At the SevenNet-l3i5 (machine-learned potential) level, LaTi₂BiO₆ [Cm] shows a formation energy of -2.63 eV per atom.
At the GFN1-xTB (tight binding) level, GeSi₂ [C2/m] (-4.5% equibiaxial strain in (001)) shows a strain energy of 52.92 meV atom⁻¹ and an average in-plane normal stress (+ tensile, − compressive) of -8.660 GPa.
According to DFT-PBEsol, Sc3In2N5 [Immm] (remark: doubtful) has a static relative permittivity of 45.5.
According to LAK, MgCd₂SnO₄ [Amm2] (uniaxial strain ε = -1% along [010]) has a hole effective mass m_h* harmonically averaged over directions of 0.650 m_e.
According to HSE06@PBE, TaSbO₅ [I4mm] (at 2.5 GPa) has a calculated minimum direct energy gap of 3.749 eV.
At the DFT-PBE level, CuGa [P4/mmm] shows a mean atomic volume of 14.1 Å³/atom.
According to PET-OMAD-S (machine-learned potential), ordered Sn₀.₈₇₅Ge₀.₁₂₅ [P-43m] (-1.5% equibiaxial strain in (110)) has a mean atomic volume of 32.6 Å³/atom.
At the DFT-PBEsol level, CoNi [Fd-3m] shows a mean atomic volume of 10.3 Å³/atom.